DFT results

Formula & Symmetry & Case & Theory & Remark & Result \\
\hline
4H-silicon carbide & - & tantalum on the silicon site, in its lowest form at each charge & hybrid DFT (HSE06) & not checked against measurements & Fermi level above E$_{V}$ at which the stable charge state changes between 0 and -1, for a hydrostatic volume change of -1.5% 3.112 eV; Fermi level above E$_{V}$ at which the stable charge state changes between 0 and -1, for a hydrostatic volume change of +1.5% 3.078 eV; thermodynamic transition level ε(0/-1) relative to the valence band maximum under +2% biaxial strain in the (001) plane 2.901 eV; (0/-1) charge transition level above the VBM at +1% strain under uniaxial stress along [100], most favorable defect orientation 3.061 eV \\
alpha-alumina & No. 167 & chromium on the aluminum site, in its lowest form at each charge & hybrid DFT (HSE06) & the supercell may bias an open shell's anisotropy; not checked against measurements & Fermi level above E$_{V}$ at which the stable charge state changes between +1 and 0, for a hydrostatic volume change of -1.5% 1.533 eV; Fermi level above E$_{V}$ at which the stable charge state changes between +1 and 0, for a hydrostatic volume change of +1.5% 1.474 eV; thermodynamic transition level ε(+1/0) relative to the valence band maximum under -2% biaxial strain in the (001) plane 1.514 eV; thermodynamic transition level ε(+1/0) relative to the valence band maximum under +2% biaxial strain in the (001) plane 1.276 eV; (+1/0) charge transition level above the VBM at -1% strain under uniaxial stress along [100], most favorable defect orientation 1.508 eV; (+1/0) charge transition level above the VBM at +1% strain under uniaxial stress along [100], most favorable defect orientation 1.471 eV \\
diamond cubic silicon & - & manganese substitutional, in its lowest form at each charge & hybrid DFT (HSE06) & - & Fermi level above E$_{V}$ at which the stable charge state changes between -1 and -2, for a hydrostatic volume change of -1.5% 1.005 eV; Fermi level above E$_{V}$ at which the stable charge state changes between -1 and -2, for a hydrostatic volume change of +1.5% 0.984 eV; (-1/-2) charge transition level above the VBM at +1% strain under uniaxial stress along [110], most favorable defect orientation 0.987 eV \\
HfO2 & Pca21 & N on O's site next to Si on Hf's site, in its lowest form at each charge & hybrid DFT (HSE06) & not checked against measurements & Fermi level above E$_{V}$ at which the stable charge state changes between +3 and +1, for a hydrostatic volume change of -1.5% 2.221 eV; Fermi level above E$_{V}$ at which the stable charge state changes between +3 and +1, for a hydrostatic volume change of +1.5% 2.143 eV; thermodynamic transition level ε(+3/+1) relative to the valence band maximum under -2% biaxial strain in the (001) plane 2.099 eV; thermodynamic transition level ε(+3/+1) relative to the valence band maximum, uniaxial stress along [100] giving -1% strain 2.177 eV; thermodynamic transition level ε(+3/+1) relative to the valence band maximum, uniaxial stress along [100] giving +1% strain 2.178 eV \\
wurtzite aluminum nitride & - & vacancy–oxygen defect pair (V$_{N}$–O$_{N}$), in its lowest form at each charge & hybrid DFT (HSE06) & the pair may not be bound; its two charges lie on unlike sites or axes; not checked against measurements & Fermi level above E$_{V}$ at which the stable charge state changes between +2 and +1, for a hydrostatic volume change of -1.5% 3.477 eV; Fermi level above E$_{V}$ at which the stable charge state changes between +2 and +1, for a hydrostatic volume change of +1.5% 3.490 eV; thermodynamic transition level ε(+2/+1) relative to the valence band maximum under -2% biaxial strain in the (001) plane 3.524 eV; thermodynamic transition level ε(+2/+1) relative to the valence band maximum under +2% biaxial strain in the (001) plane 3.341 eV; (+2/+1) charge transition level above the VBM at -1% strain under uniaxial stress along [100], most favorable defect orientation 3.480 eV; (+2/+1) charge transition level above the VBM at +1% strain under uniaxial stress along [100], most favorable defect orientation 3.449 eV \\
wurtzite gallium nitride & No. 186 & molybdenum in an interstitial position, in its lowest form at each charge & hybrid DFT (HSE06) & not checked against measurements & Fermi level above E$_{V}$ at which the stable charge state changes between +2 and +1, for a hydrostatic volume change of -1.5% 2.409 eV; Fermi level above E$_{V}$ at which the stable charge state changes between +2 and +1, for a hydrostatic volume change of +1.5% 2.418 eV; thermodynamic transition level ε(+2/+1) relative to the valence band maximum under -2% biaxial strain in the (001) plane 2.361 eV; thermodynamic transition level ε(+2/+1) relative to the valence band maximum under +2% biaxial strain in the (001) plane 2.277 eV; (+2/+1) charge transition level above the VBM at -1% strain under uniaxial stress along [100], most favorable defect orientation 2.395 eV; (+2/+1) charge transition level above the VBM at +1% strain under uniaxial stress along [100], most favorable defect orientation 2.421 eV \\
cubic carbon (C) & No. 227 & arsenic–aluminum defect pair (As$_{C}$–Al$_{C}$), in its lowest form at each charge & hybrid DFT (HSE06) & the pair may not be bound & Fermi level above E$_{V}$ at which the stable charge state changes between +2 and +1, for a hydrostatic volume change of -1.5% 0.579 eV; Fermi level above E$_{V}$ at which the stable charge state changes between +2 and +1, for a hydrostatic volume change of +1.5% 0.462 eV; charge transition level ε(+2/+1) relative to the VBM at -2% biaxial strain in the (001) plane, most favorable defect orientation 0.516 eV; charge transition level ε(+2/+1) relative to the VBM at +2% biaxial strain in the (001) plane, most favorable defect orientation 0.133 eV; (+2/+1) charge transition level above the VBM at -1% strain under uniaxial stress along [110], most favorable defect orientation 0.540 eV; (+2/+1) charge transition level above the VBM at +1% strain under uniaxial stress along [110], most favorable defect orientation 0.456 eV \\